Computed values

With optB88-vdW, we obtain for ordered PbTi₀.₅Hf₀.₅O₃ (Pmm2) (biaxially strained by -2% in the (001) plane) a volume of 13.7 Å³/atom.
With HSE06, we obtain for cubic SrTiO3 (Pm-3m) (started as Pmmm) (remark: doubtful: it includes the strain energy of another functional's geometry) an energy relative to the P4mm structure of 0.02 meV/atom.
Calculations on intermetallic RuIr₅ (C2/m) (under uniaxial strain of -2.4% in the [001] direction) with LDA yield a density of states within about 0.2 eV of the Fermi level of 0.816 states/eV per atom, an energy relative to the unstrained cell of 17.18 meV/atom and a uniaxial stress, positive in tension of -16.90 GPa.
Calculations on lithium nickel niobium oxide (Li₃Ni₂NbO₆) (C2/m) with PBE+U yield an energy of formation of -2.21 eV/atom.
With rigid-ion Morse (force field), we obtain for ordered Ba₀.₅Sr₀.₅TiO₃ (P4/mmm) (+1.5% biaxial strain in (100), no Poisson relaxation) an energy relative to the unstrained cell of 6.052 meV/atom and a mean in-plane stress, positive in tension of 4.986 GPa.
With r2SCAN, we obtain for ordered VNiSn₀.₂₅Si₀.₇₅ (P-43m) (remark: doubtful) a net moment of 0.33 μB/atom.
Calculations on NbWO4 (Cmmm) with PBEsol yield a lattice constant a of 6.983 Å, a lattice constant b of 7.043 Å, a lattice constant c of 2.763 Å, a density of 8.326 g/cm³ and a mean distance to the nearest neighbour of 1.992 Å.
Calculations on sodium titanium chromium oxide (Na₂TiCrO₆) (P4/mmm) with WC yield a volume of 10.6 Å³/atom.